Fe-Co-Pt compound FeCoPt2 (P4/mmm) by EAM (force field) -> ω_max(Γ) of the simulation cell 239.5 cm-1
CdSbI (P2_1/m) by r2SCAN+D3(BJ) -> volume per atom 39 A^3/atom
KTaP2 (I-42d) by r²SCAN -> electron effective mass 0.72 m_0
SbTeBr (P2_1/m) by r2SCAN+D3(BJ) -> volume per atom 34 A^3/atom
cesium lead bromide CsPbBr3 (Cmcm), +3.6% biaxial strain in the (010) plane, other dimensions held by GGA-PBEsol -> calculated bandgap 2.6 eV
BeZnCdS2Se (P21) by GGA-PBEsol -> E_form -0.8 eV atom⁻¹
Ga-Sn compound Ga5Sn (Cmmm) by PET-OMAD-S (machine-learned potential) -> E_form 0.0 eV atom⁻¹
hafnium gallium carbide Hf2GaC (R-3m) by GGA-PBEsol -> elastic constant C13 77.53 GPa, elastic constant C33 251.6 GPa, elastic constant C44 90.30 GPa, free-carrier plasma energy averaged over all directions 4.473 eV, free-carrier plasma energy in the ab plane 5.109 eV, c-axis unscreened plasma energy 2.793 eV
ordered Cs0.25K0.25Rb0.5BrF (Amm2) by r²SCAN -> orientationally averaged effective hole mass (harmonic average) 2.420 m_0, ω_max(Γ) of the simulation cell 286.7 cm-1, E_mix (ref. CsRbBr2F2 and KRbBr2F2, both I4mm) 8.262 meV/atom
Sc-Au-In-Al compound Sc3AuIn2Al3 (P-62m) by GGA-PBEsol -> elastic constant C33 151.8 GPa, elastic constant C44 75.27 GPa, Poisson's ratio (Voigt–Reuss–Hill average) 0.246, isotropic aggregate VP 5.233 km/s, aggregate shear-wave velocity VS 3.036 km/s, Debye temperature from elastic wave velocities 373.0 K
indium gallium telluride InGaTe3 (Cmc2_1), +1.5% uniaxial strain along [100] by rVV10 -> volume per atom 34 A^3/atom
Sr2Ca2Mg2P2BiSb (Cm) by r²SCAN -> E_form -1.1 eV atom⁻¹